Compound, Symmetry, Case, Functional, Remark, Result
Zn2GaMoO5, "P3m1, No. 156", -, r2SCAN+U, -, G 53 GPa; Young's modulus 146 GPa
InReS3, I-4m2, -, r2SCAN+rVV10, -, magnetic moment 0.0 μB/atom
ScMn2Si2, "I4/mmm, No. 139", -, r2SCAN+rVV10, -, magnetic moment 0.0 μB/atom
BeCN2, Pna21, (210) surface, r2SCAN meta-GGA, may be polar, E_surf 1.9 J/m^2
Fe17Ti6O32, P1, -, r2SCAN+U, -, maximum local magnetic moment 3.86 μB; net magnetization 0.00 T; min(E_non-FM) − EFM -49 meV per magnetic atom
ZrTi2Fe2Rh3Sn3, "P3m1, No. 156", -, r2SCAN meta-GGA, -, mean atomic volume 17 Å3/atom
L12 Fe3Pd, -, "double counting: fixed, bands: r2scan, kelvin: 600", r2SCAN+DMFT at 600 K with a fixed double counting, -, "percentage of magnetic-ion-derived states at the poorer edge of the DMFT gap Eg, reported as 0 if Eg is zero or set by a wide band 0.00 %; DMFT average long-lived local moment per Fe atom 2.09 μB"
Y2CoSe4, "Fd-3m, No. 227", -, r2SCAN+rVV10, -, formation energy from the elements -1.6 eV/atom
AlSnF7, "C222_1, No. 20", -, r2SCAN meta-GGA, -, formation energy from the elements -3.1 eV/atom
CoGa2VTe6, "P2/m, No. 10", -, r2SCAN+rVV10, -, formation energy from the elements -0.3 eV/atom
CaPb2SnTe4, "P4/mmm, No. 123", -, r2SCAN with spin-orbit coupling, -, "signed inversion gap at the r2SCAN level (positive if normal, negative if inverted) -0.41 eV"
Ti3SiO8, "P-42_1m, No. 113", -, r2SCAN+U, -, formation energy from the elements -3.2 eV/atom
potassium aurate, "Pmna, No. 53", -, r2SCAN meta-GGA, -, formation energy from the elements -0.8 eV/atom
Fe3Ga2, R-3m, -, r2SCAN meta-GGA, -, spin-spiral stabilization energy relative to the most stable collinear configuration 0.0 meV per magnetic atom; fraction of the spin-twist energy cost canceled by competing exchange interactions 25 %; deviation from collinearity of the nearest mutually rotated spins in the spin spiral 0.00 deg; spin-spiral twist rate q 0 ° per nm
La2CuAlO6(1 1 2), "P2_1/c, No. 14", -, r2SCAN+U, -, valence band maximum below the vacuum level 6.2 eV
NaFe3Pd2O9, "R-3c, No. 167", -, r2SCAN+U, -, formation energy from the elements -1.2 eV/atom